{"formula": "V2Mo2O11", "sg": "P1", "xc": "r2SCAN+rVV10", "enthalpy of formation [eV atom⁻¹]": -2.25}
{"formula": "Cs₂AgSbTe₄", "sg": "Fddd", "xc": "DFT (r2SCAN)", "theoretical electronic band gap [eV]": 0.40}